Computed values

According to HSE06-D3(BJ)//r2SCAN+rVV10, the reaction Ca* + F* + Zn(C2H5)2(g) → Ca(C2H5)* + ZnF(C2H5)(g) at a top Ca atom (originally bonded to 7 F) on CaF2(111) (1.52 nm² cell) (remark: not checked against measurements) has a reaction energy of ligand uptake of 1.97 eV.
According to RPBE//r2SCAN+rVV10, initially clean Ru(10-10) after adsorption of 1.1 Cl atoms per nm² (0.92 nm² cell) (remark: its electronic state is in doubt; r2SCAN+rVV10 missed its lab check on level shifts; r2SCAN+rVV10's magnetism here may be an artefact) has a work function Φ of 4.78 eV and a shift in work function (ΔΦ) caused by the surface modification of 0.21 eV.
At the r²SCAN level, an O atom (bonded to 3 In and 1 Ga; 3.91 Å from the defect) at interstitial H (charge -1; as H on metal; nearest metals In at 1.7 Å, In at 2.0 Å, In at 3.0 Å, In at 3.3 Å and In at 3.4 Å) in amorphous In-Ga oxide (In:Ga = 3:1) (remark: such values missed their lab check; a learned potential made the glass; usually not the lowest form at this charge) shows a nuclear quadrupole coupling constant C_Q of ¹⁷O of -2.44 MHz and an asymmetry parameter η of the electric field gradient tensor of 0.79.
At the LAK on r2SCAN geometries level, an H atom (of a hydroxyl; nearest O at 0.980 and 1.80 Å; its O has Zn at 1.99 Å (which has 4 O), In at 2.23 Å (6 O), In at 2.35 Å (5 O)) at interstitial H (charge -1; as a hydroxyl; nearest metals Zn at 2.2 Å, Zn at 2.2 Å, Zn at 2.6 Å, In at 2.7 Å and In at 2.9 Å) in amorphous In-Zn-O with In:Zn = 1:2 (remark: such values missed their lab check, which had only other elements; a learned potential made the glass; it may ionize in a larger cell; metals trap two of the electrons, and in HSE06 such forms are almost never as stable as charge +1) shows a quadrupolar coupling C_Q(²H) of 0.240 MHz and an asymmetry parameter η of the electric field gradient tensor of 0.09.
At the PW6B95-D3(BJ)//ωB97X-D3(BJ) level, the ligand-exchange pathway from WCl6 + GeH4 to WHCl5 + GeH3Cl in the gas phase (remark: not checked against measurements; part of the path wasn't followed, so the barrier may be higher) shows a Δ‡H at 298 K (singlet PES, referenced to separated reactants) of 94.6 kJ/mol.
At the DD-PBE0 on HSE06 geometries level, a pair made of a Li-on-Zn substitution and a Li-on-Zn substitution (Li_Zn–Li_Zn) in zincite (ZnO) (charge -1, spin 1/2, about C1 symmetry) shows a sum of Li atomic spin populations of 0.01 electrons, a sum of O atomic spin populations of 0.98 electrons and a sum of Zn atomic spin populations of 0.02 electrons.
At the r2SCAN on HSE06 geometries level, a pair made of a Ge-on-Si substitution and a B-on-Si substitution (Ge_Si–B_Si) in 4H-SiC (4H polytype, charge 0, spin 1/2, on the hexagonal site of Si and the hexagonal site of Si, about C1 symmetry, nucleus: C with 4 Si at 1.89 to 1.90 Å, 2.96 Å from the atom with the most spin) shows a Voronoi spin population of the atom of 0.058 electrons.
At the r2SCAN-D4//ωB97X-D3(BJ) level, the gas-phase ligand exchange RhF6 + Al(C2H5)3 → Rh(C2H5)F5 + Al(C2H5)2F (remark: not checked against measurements; a species has a lower, rearranged form; a species is a high-lying quartet, not what would really form) shows a ΔrH(298 K) of -266.9 kJ/mol.
According to rev-vdW-DF2, the band of the symmetric Ir-Si stretch of SiH bonded to three Ir (mixed with the bend of IrH bonded to 9 Ir and Si; 2 modes per cell) at the reacting site after the step SiH2Cl* → SiH2* + Cl* (earlier: SiH2Cl2 dissociates at its bond to Cl) on clean Ir(111) surface (1.0 nm² cell) (remark: such values missed their lab check in r2SCAN+rVV10; one H had left the Si atom beforehand, which the equation doesn't show; the product may have lower forms) has a harmonic freq. (intensity-weighted avg.) of 442 cm^-1.
At the r2SCAN ΔSCF level, Al on Hf's site next to La on Zr's site in HfZrO4 (Pc) (polar orthorhombic phase, Hf and Zr in alternate (001) planes, charge -2, atom: O with 1 Al at 1.82 Å, 1 Hf at 2.04 Å and 1 La at 2.43 Å, 1.8 Å from the defect) (remark: such values missed their lab check) shows an O 1s XPS chemical shift vs. the equivalent site in the defect-free crystal of -0.65 eV, a ΔEB(O 1s) relative to the perfect-crystal O site average of -0.87 eV, an initial-state component of the oxygen 1s XPS chemical shift, referenced to the same crystallographic site in the defect-free host of -0.80 eV and a screening contribution to the O 1s binding-energy shift with respect to the corresponding site in the pristine crystal of 0.15 eV.
At the r²SCAN level, one oxygen atom introduced into the amorphous Cu50Zr50 structure (in one cell, at the highest saddle of the easiest endless path, with nearby atoms Zr 2.11, Zr 2.13, Cu 2.17, Zr 2.28, Zr 2.38 Å away) (remark: a learned potential made the glass) shows a q_Bader(O) of -1.39 e, an approximate partial molar volume of oxygen (per atom) of 4.5 Å3 and a max. host atom displacement (Zr moves most) of 0.49 angstrom.
According to r2SCAN+rVV10, the reaction Ge-S + H2S → Ge-SH + H-S of one molecule with one Ge-S bond in a-GeS2 (at one 2.22 Å bond picked as typical, with the attacked Ge bonded to 4 S, and the leaving S to 2 Ge at an angle of 106° to the bond) (remark: this method missed its lab check on reaction energies; a learned potential made the glass) has a Gibbs free energy of reaction at 25 °C with each gas at 1 bar of 0.69 eV, a Gibbs free energy of reaction at 400 °C with each gas at 1 bar of 1.28 eV and a Gibbs free energy of reaction at 900 °C with each gas at 1 bar of 2.01 eV.
At the harmonic transition-state theory on RPBE//rev-vdW-DF2 level, the reaction SiCH3* → CH3* + Si* on Si-terminated NbSi2(10-12) precovered with 9.8 C per nm² (1.53 nm² cell) (remark: the surface itself rearranges; the layer rearranges into a lower form than its reference; the layer has a lower arrangement that the search missed; counts from the reactant's rearranged layer; the top may be too high, as its layer is in a higher form than the reactant's; the search may have missed a lower arrangement of the layer; may include a further rebuilding of the surface; the layer is metastable) shows a log10 of the forward rate constant in s⁻¹ at 200 °C of -5.7, a log10 of the forward rate constant in s⁻¹ at 300 °C of -2.5 and a log10 of the forward rate constant in s⁻¹ at 400 °C of -0.3.
According to r2SCAN ΔSCF on HSE06 geometries, a Ga atom (bonded to 3 N at 1.85 to 1.87 Å; 2.4 Å from the defect's centre; 1.8 Å into the GaN from the interface at the N face (000-1) of GaN) at an N vacancy (charge +3; 0.9 Å into the GaN from the interface at the N face (000-1) of GaN) in a stack of (0001) GaN capped with Al2O3 (remark: atoms' shifts narrowly missed their lab check; one small model of the interface; the glass has partly ordered; a final state kept from drawing electrons into an empty level) has a Ga 2p core-level shift relative to the same atom in the defect-free structure of 1.93 eV.
According to RPBE//rev-vdW-DF2, atomic Si adsorbed on Si-terminated MnP-type RhSi(011) (axes b < a < c) precovered with 13.9 F per nm² (1.58 nm² cell) (remark: the same calculation in rev-vdW-DF2 missed its lab check on clean surfaces; the surface itself rearranges; the layer rearranges into a lower form than its reference; the layer has a lower arrangement that the search missed; the search may have missed a lower arrangement of the layer; may include a further rebuilding of the surface; the layer is metastable) has an E_form using SiH4 gas and H2 gas as references of 0.01 eV and a ΔE_ads relative to the clean surface (positive = weaker adsorption) of 0.37 eV.
According to HISS, a vacant O site near the amorphous Al2O3/monolayer MoS2 interface (3.7 Å into the amorphous Al2O3 from interface 1, at a site bonded to 3 Al) (remark: one site in one model; includes a wider rearrangement of the stack; the defect moves or rebonds away from this site; not converged with the cell's size; a lower structure may be missing; the same calculation in HSE06 missed its lab check) has an effective electron correlation energy, U_eff, of the defect in charge state +1 of -1.27 eV.
According to r2SCAN on r2SCAN+rVV10 geometries, reacted CF2 (turned into CHF2 (with H from the slab, on C)) on CH3-terminated α-cristobalite SiO2(101) (4.9 Si-CH3/nm²) (coverage 0.61 per nm²) (remark: other products may be lower) has an adsorbate-induced vacuum level shift relative to the adsorbate-free surface of 0.38 eV.
At the DD-r2SCAN + one-dimensional multiphonon theory with HSE06 coupling level, a pair made of a missing O atom and a C-on-Al substitution (V_O–C_Al) in sapphire (Al2O3) (net spin 1 μB at charge +2 and 0 μB at charge +1) (remark: one charge is never the lowest (negative U); a lower electronic state was found; one vibration describes it poorly; other routes probably dominate; depends on where the coupling is taken; such values missed their lab check badly, and real capture can be far faster) shows a direct multiphonon-emission cross section for conduction-band electron capture at 300 K, q = +2 of 3.7e-24 cm².
At the RPBE level, interstitial carbon at the Σ3 symmetric tilt grain boundary with (111) boundary plane and [1-10] tilt axis in fluorite NiSi2 (one solute atom per 0.88 nm²) (remark: not checked against measurements) shows an E_seg at the most stable site, relative to a bulk NiSi2 interstitial site (negative = bound) of -1.21 eV.
At the r2SCAN on r2SCAN+rVV10 geometries level, HfS2(P-3m1):N_S 1.04%, 3.1×10²⁰ cm⁻³ (bulk layered crystal, periodic array of neutral dopants, at the undoped r2SCAN+rVV10 lattice, no spin-orbit coupling) (remark: not checked against measurements) shows a rigid-band EV − EF of the undoped host at the same hole density of 0.061 eV and a Fermi-level density of states N(EF) for the same number of holes in rigid host bands of 4.7e+21 per eV per cm³.
At the r2SCAN molecular dynamics level, the Se recoil in WSe2 (2H polytype, bonded to 3 W, 150-atom cell at 0 K, at r2SCAN+rVV10's lattice) (remark: not checked against measurements) shows an average threshold displacement energy for any permanent damage, averaged over 6 random recoil directions of 33.4 eV, a lowest threshold displacement energy for any lasting damage, of 12 directions tried of 10.4 eV, a ⟨Ed⟩ (Frenkel pair, not necessarily of the recoiling atom), 6 random directions of 33.4 eV and a lowest TDE for a Frenkel defect, not necessarily of the recoiling atom, of 12 directions sampled of 10.4 eV.
According to r²SCAN, an O atom (neighbours Ga at 1.91 Å (which has 3 O), Ga at 1.99 Å (5 O), Zn at 2.02 Å (4 O), In at 2.29 Å (5 O); 2.67 Å from the defect) at an O vacancy holding one H (charge -1; as H on metal; the missing O was bonded to 2 In, 1 Ga and 1 Zn; nearest metals In at 2.1 Å, Zn at 2.1 Å, Ga at 2.3 Å, In at 2.9 Å and Ga at 3.4 Å) in amorphous In-Ga-Zn-O (In:Ga:Zn = 2:3:1) (remark: not checked against measurements; a learned potential made the glass; it may ionize in a larger cell; metals trap two of the electrons, and in HSE06 such forms are almost never as stable as charge +1; without the cell's charged background, about 0.2 eV higher per unit of positive charge; with the core hole its sign may differ) has an O 1s binding energy shift without final-state effects, relative to the O average in the defect-free film of -0.13 eV and an O 1s BE shift (initial state only, same atom, defective minus pristine) of 0.49 eV.
At the rev-vdW-DF2//r2SCAN+rVV10 level, the etch step (*Ge)(*GeH)GeCl2 + HCl(g) → (*Ge)GeCl3 + *GeH2 (HCl breaking the Ge-Ge chain bond; once the site has reacted with 1 HCl) on H/Ge(110) at a coverage of one H on every top-layer Ge atom (1.36 nm² cell) (remark: not checked against measurements; other bonds change too) shows a relative energy of the product (separated reactants = 0) of -0.18 eV.
According to LAK on r2SCAN geometries, a Ga atom (neighbours O at 1.86, 1.91 and 1.92 Å; nearest metal Ga at 2.92 Å; 2.04 Å from the defect) with the most spin in its sphere at an O vacancy holding one H (charge 0; as H on metal; the missing O was bonded to 2 Ga and 1 Zn; nearest metals Ga at 1.8 Å, Ga at 2.0 Å, Zn at 2.4 Å, Ga at 3.6 Å and Ga at 3.6 Å) in amorphous Ga-Zn-O with Ga:Zn = 2:1 (remark: not checked against measurements; a learned potential made the glass; it may ionize in a larger cell; the isotropic part lacks core polarization; this form is never the stable one in HSE06) has an A_iso(⁶⁹Ga) of 4238 MHz, a principal hyperfine parameter Aii(⁶⁹Ga), smallest by absolute value of 4164 MHz, an intermediate-magnitude ⁶⁹Ga A-tensor principal component of 4167 MHz and a principal ⁶⁹Ga hyperfine coupling constant of largest magnitude of 4385 MHz.
According to a mean-field microkinetic model on RPBE//rev-vdW-DF2 (worse than guessing on published processes), thermal ALD of TiSi2 on Si-terminated C49-TiSi2(021) (axes a < c < b) from TiCpCl3, then SiH3CH3 (doses: 10 Pa for 2 s then 100 Pa for 10 s, with 5 s purges) (remark: this model missed its lab check; the model has no sink for the precursor's carbon, so any that stays limits growth; no growth of TiSi2, with solid SiC favoured; that may be false, as this functional puts deposition too far uphill; not yet steady) has a net GPC (Si, 400 °C) of 0.022 atoms/nm² and a net GPC (Ti, 400 °C) of 0.00 atoms/nm².
At the HSE06 on r2SCAN geometries level, an In atom (bonded to 6 O; 3.89 Å from the defect) at an O vacancy holding one H (charge +1; as H on metal; the missing O was bonded to 4 In; nearest metals In at 2.2 Å, In at 2.2 Å, In at 2.4 Å, In at 2.6 Å and In at 3.6 Å) in amorphous In-Ga-O with In:Ga = 2:1 (remark: such values missed their lab check, which had only other elements; a learned potential made the glass) shows a ¹¹⁵In NQCC (C_Q) of -122 MHz.
According to r²SCAN, an O atom (bonded to 1 Ga and 3 Zn; 2.94 Å from the defect) at an O vacancy with one H 2.2 Å away (charge -1; as H on metal; the missing O was bonded to 1 In, 1 Ga and 1 Zn; the metals nearest to the vacant site are In at 1.6 Å, Ga at 1.7 Å, Zn at 2.5 Å, Zn at 2.7 Å and Ga at 3.7 Å) in amorphous InGaZnO4 (remark: such values missed their lab check; a learned potential made the glass; metals trap two of the electrons, and in HSE06 such forms are almost never as stable as charge +1) has a nuclear quadrupole coupling constant C_Q of ¹⁷O of -2.15 MHz and an asymmetry parameter η of the electric field gradient tensor of 0.06.
At the GGA-PBEsol level, randomly distributed substitutional Mg on Cu sites in Cu (#225) (12.0 per 100 lattice sites) shows a minimum interatomic distance r_min for Mg-Mg pairs of 2.64 angstrom, a smallest separation between any magnesium atom and its nearest copper neighbour of 2.48 angstrom and a minimum interatomic distance r_min for Cu-Cu pairs of 2.42 angstrom.
According to r2SCAN on HSE06 geometries, the Mg–vacancy pair (V_C–Mg_C) in diamond (C) (charge -1, spin 3/2, about C2h symmetry, nucleus: C with 3 C at 1.50 to 1.51 Å and 1 Mg at 2.06 Å, 2.77 Å from the atom with the most spin, mean of 2 alike) (remark: the ground state is unsure) has a Voronoi spin population of the atom of 0.236 electrons.
At the r2SCAN+rVV10 level, the reaction Ag* + Cl* + HCOOH(g) → Ag vacancy + Ag(HCOO)(g) + HCl(g) at a top Ag atom (originally bonded to 4 Cl) on AgCl(100) (1.81 nm² cell) (remark: this method missed its lab check on which materials etch; the whole slab distorted, so it may not be the real surface) shows a ΔE_rxn per atom removed (overall reaction) of 3.62 eV.
According to r2SCAN with HSE06 band edges, a Pb-on-Mg substitution (Pb_Mg) in rutile MgF2 (#136) (in the growth that favours it most, with chemical potentials relative to the elements of 0 eV for Pb and -3.82 eV for Mg) (remark: not checked against measurements) has a formation energy at the VBM for charge state +1 of -1.11 eV, a formation energy at the VBM for charge state 0 of 1.80 eV, a formation energy at the VBM for charge state -1 of 10.92 eV, a formation energy at the VBM for charge state -2 of 20.45 eV and a formation energy with the Fermi level at midgap of 1.80 eV.
According to r2SCAN+rVV10, an orthorhombic (Pca2_1) Hf0.5Zr0.5O2(001) ferroelectric capacitor with O-terminated RuO2(100) electrodes at zero bias (8 cation planes thick, ordered alloy, rutile RuO2 strained to fit the film, abrupt single-domain model, polarization counted from cubic fluorite, with 1/2 O added and 1/2 H added for each outermost cation at its top interface, polarized away from the top interface, planes counted from the interface that the polarization points away from) (remark: not checked against measurements; the film became distorted at an interface) has an out-of-plane polar cation–anion displacement δz in cation plane 1 of -0.01 angstrom, an out-of-plane polar cation–anion displacement δz in cation plane 2 of 0.14 angstrom, an out-of-plane polar cation–anion displacement δz in cation plane 3 of 0.18 angstrom, an out-of-plane polar cation–anion displacement δz in cation plane 4 of 0.19 angstrom, an out-of-plane polar cation–anion displacement δz in cation plane 5 of 0.19 angstrom and an out-of-plane polar cation–anion displacement δz in cation plane 6 of 0.18 angstrom.